First-principles data

Within r2SCAN with HSE06 band edges, Si incorporated on the O sublattice in t-ZrO2 (dopant-favourable growth limit, (Δμ_Si, Δμ_O) = (-0.1, -4.64) eV with respect to the elements) (remark: not checked against measurements) is found to have a formation energy (charge -3, Fermi level at VBM) of 20.63 eV and a formation energy (charge -4, Fermi level at VBM) of 25.84 eV.
the reaction Ru(acac)3* + O* → Ru(acac)2* + CH3C(O)2CHC(CH3)O* on Ru(10-11) (acac: acetylacetonate) was studied in r2SCAN+rVV10//rev-vdW-DF2 (remark: the same calculation in rev-vdW-DF2 missed its lab check; close to its periodic image, so may depend on the cell's size; the barrier may be far too high, as the path may not begin at the reactant's lowest pose; only an estimate, as no saddle converged), where its ETS − EIS, with the reactants adsorbed separately as the initial state equals 2.58 eV.
N at an interstitial site in monoclinic HfO2 [P21/c] (charge +2, spin 1/2, about C1 symmetry, nucleus: O with 1 N at 1.35 Å and 3 Hf at 2.21 to 2.43 Å, 1.35 Å from the atom with the most spin) was studied in r2SCAN on HSE06 geometries, where its ¹⁷O quadrupole coupling constant equals -11.4 MHz and its Voronoi atomic spin population ρ equals 0.139 electrons.
gaseous Ta(NEtMe)3⁺ (doublet, cation of: tris(ethylmethylamido)tantalum) was studied in ωB97X-D3(BJ), where its center–ligand internuclear distance R(Ta–N) equals 1.929 Å, its smallest angle subtended at tantalum by two bonded nitrogen atoms equals 118 deg and its ∠(N–Ta–N)_max equals 120 deg.